Calculated properties

We ran PBEsol on HSE06 geometries on substitutional Ag on the Zr site in monoclinic zirconia (charge 0, spin 1/2, about C1 symmetry, nucleus: Zr with 7 O at 2.06 to 2.25 Å, 4.76 Å from the atom with the most spin) (remark: a lower, rearranged state exists) and found that its quadrupole coupling eQVzz/h of ⁹¹Zr is -31.9 MHz and its net spin on the atom (in its Voronoi cell) is 0.002 electrons.
We ran PBEsol on HSE06 geometries on Al on Hf's site next to Y on Hf's site in HfZrO4 (Pc) (polar orthorhombic phase, Hf and Zr in alternate (001) planes, charge -1, spin 1/2, about C1 symmetry, nucleus: Zr with 7 O at 2.02 to 2.33 Å, 2.33 Å from the atom with the most spin) (remark: this charge is never the stable one) and found that its quadrupole coupling eQVzz/h of ⁹¹Zr is -39.4 MHz and its net spin on the atom (in its Voronoi cell) is -0.006 electrons.